First-principles data

At the G0W0@r²SCAN (with r²SCAN's spin-orbit coupling added) level, Na$_2$BiSbSe$_4$ (Cm) shows a calculated minimum direct band gap (G0W0+SOC) of 1.37 eV and a calculated G₀W₀+SOC gap difference E$_g$(direct) − E$_g$(fundamental) of 0.25 eV.
According to G0W0@r²SCAN (with r²SCAN's spin-orbit coupling added), double perovskite Ba$_2$ScSbO$_6$ has a calculated minimum direct band gap (G0W0+SOC) of 6.07 eV and a calculated G₀W₀+SOC gap difference E$_g$(direct) − E$_g$(fundamental) of 0.00 eV.
According to G0W0@r²SCAN (with r²SCAN's spin-orbit coupling added), BiF$_3$ (R$\bar{3}$c) has a calculated minimum direct band gap (G0W0+SOC) of 3.83 eV and a calculated G₀W₀+SOC gap difference E$_g$(direct) − E$_g$(fundamental) of 0.00 eV.
According to G0W0@r²SCAN (with r²SCAN's spin-orbit coupling added), BaAg$_2$SiTe$_4$ (I$\bar{4}$2m) has a calculated minimum direct band gap (G0W0+SOC) of 0.92 eV and a calculated G₀W₀+SOC gap difference E$_g$(direct) − E$_g$(fundamental) of 0.00 eV.
According to G0W0@r²SCAN (with r²SCAN's spin-orbit coupling added), BaCaIn4As2P2 (P-3m1) has a calculated minimum direct band gap (G0W0+SOC) of 0.74 eV and a calculated G₀W₀+SOC gap difference E$_g$(direct) − E$_g$(fundamental) of 0.00 eV.
At the G0W0@r²SCAN (with r²SCAN's spin-orbit coupling added) level, Ga$_3$AlN$_4$ (I$\bar{4}$2m) shows a calculated minimum direct band gap (G0W0+SOC) of 4.01 eV and a calculated G₀W₀+SOC gap difference E$_g$(direct) − E$_g$(fundamental) of 0.00 eV.
At the G0W0@r²SCAN (with r²SCAN's spin-orbit coupling added) level, HgCd2BeTe4 (P-4m2) shows a calculated minimum direct band gap (G0W0+SOC) of 1.30 eV and a calculated G₀W₀+SOC gap difference E$_g$(direct) − E$_g$(fundamental) of 0.00 eV.
According to G0W0@r²SCAN (with r²SCAN's spin-orbit coupling added), wurtsalt ZnZrN$_2$ has a calculated minimum direct band gap (G0W0+SOC) of 3.85 eV and a calculated G₀W₀+SOC gap difference E$_g$(direct) − E$_g$(fundamental) of 0.70 eV.
According to G0W0@r²SCAN (with r²SCAN's spin-orbit coupling added), MgGeTeO$_6$ (P4$_2$nm) has a calculated minimum direct band gap (G0W0+SOC) of 3.87 eV and a calculated G₀W₀+SOC gap difference E$_g$(direct) − E$_g$(fundamental) of 0.00 eV.
At the G0W0@r²SCAN (with r²SCAN's spin-orbit coupling added) level, SrPb$_2$SeS$_2$ (Immm) shows a calculated minimum direct band gap (G0W0+SOC) of 1.74 eV and a calculated G₀W₀+SOC gap difference E$_g$(direct) − E$_g$(fundamental) of 0.00 eV.
According to G0W0@r²SCAN (with r²SCAN's spin-orbit coupling added), LiTi$_4$Ru$_6$SnSb$_3$ (R3m) has a calculated minimum direct band gap (G0W0+SOC) of 0.96 eV and a calculated G₀W₀+SOC gap difference E$_g$(direct) − E$_g$(fundamental) of 0.31 eV.
According to G0W0@r²SCAN (with r²SCAN's spin-orbit coupling added), SrTa$_2$O$_6$ (Amm2) has a calculated minimum direct band gap (G0W0+SOC) of 4.84 eV and a calculated G₀W₀+SOC gap difference E$_g$(direct) − E$_g$(fundamental) of 0.44 eV.
At the G0W0@r²SCAN (with r²SCAN's spin-orbit coupling added) level, SnP$_2$O$_7$ (P6$_3$/m) shows a calculated minimum direct band gap (G0W0+SOC) of 8.02 eV and a calculated G₀W₀+SOC gap difference E$_g$(direct) − E$_g$(fundamental) of 0.01 eV.
According to G0W0@r²SCAN (with r²SCAN's spin-orbit coupling added), WMoN$_4$ (P$\bar{6}$m2) has a calculated minimum direct band gap (G0W0+SOC) of 1.32 eV and a calculated G₀W₀+SOC gap difference E$_g$(direct) − E$_g$(fundamental) of 0.00 eV.
According to G0W0@r²SCAN (with r²SCAN's spin-orbit coupling added), Mg$_2$GeS$_4$ (Imma) has a calculated minimum direct band gap (G0W0+SOC) of 1.69 eV and a calculated G₀W₀+SOC gap difference E$_g$(direct) − E$_g$(fundamental) of 0.03 eV.
At the G0W0@r²SCAN level, ScAlO$_3$ (P6$_3$/mmc) shows a calculated minimum direct band gap (G0W0+SOC) of 7.32 eV and a calculated G₀W₀+SOC gap difference E$_g$(direct) − E$_g$(fundamental) of 0.21 eV.
At the G0W0@r²SCAN (with r²SCAN's spin-orbit coupling added) level, AgTaO$_3$ (R$\bar{3}$c) shows a calculated minimum direct band gap (G0W0+SOC) of 3.64 eV and a calculated G₀W₀+SOC gap difference E$_g$(direct) − E$_g$(fundamental) of 0.04 eV.
According to G0W0@r²SCAN (with r²SCAN's spin-orbit coupling added), Na2SnCl4 (Fmm2) has a calculated minimum direct band gap (G0W0+SOC) of 3.87 eV and a calculated G₀W₀+SOC gap difference E$_g$(direct) − E$_g$(fundamental) of 0.01 eV.
According to G0W0@r²SCAN (with r²SCAN's spin-orbit coupling added), ZnBe2S3 (Imm2) has a calculated minimum direct band gap (G0W0+SOC) of 4.74 eV and a calculated G₀W₀+SOC gap difference E$_g$(direct) − E$_g$(fundamental) of 0.13 eV.
According to G0W0@r²SCAN (with r²SCAN's spin-orbit coupling added), wolframite-type GaTaO4 (P2/c) has a calculated minimum direct band gap (G0W0+SOC) of 5.77 eV and a calculated G₀W₀+SOC gap difference E$_g$(direct) − E$_g$(fundamental) of 0.18 eV.
According to G0W0@r²SCAN (with r²SCAN's spin-orbit coupling added), CaAg$_2$Te$_2$ (P$\bar{3}$m1) has a calculated minimum direct band gap (G0W0+SOC) of 1.79 eV and a calculated G₀W₀+SOC gap difference E$_g$(direct) − E$_g$(fundamental) of 0.00 eV.
According to G0W0@r²SCAN (with r²SCAN's spin-orbit coupling added), Cs3InBi2 (Ibam) has a calculated minimum direct band gap (G0W0+SOC) of 0.66 eV and a calculated G₀W₀+SOC gap difference E$_g$(direct) − E$_g$(fundamental) of 0.08 eV.
According to G0W0@r²SCAN (with r²SCAN's spin-orbit coupling added), ZrAuTl (F$\bar{4}$3m) has a calculated minimum direct band gap (G0W0+SOC) of 0.88 eV and a calculated G₀W₀+SOC gap difference E$_g$(direct) − E$_g$(fundamental) of 0.51 eV.
At the G0W0@r²SCAN (with r²SCAN's spin-orbit coupling added) level, In$_4$Te$_7$Se$_3$ (P2/m) shows a calculated minimum direct band gap (G0W0+SOC) of 1.41 eV and a calculated G₀W₀+SOC gap difference E$_g$(direct) − E$_g$(fundamental) of 0.21 eV.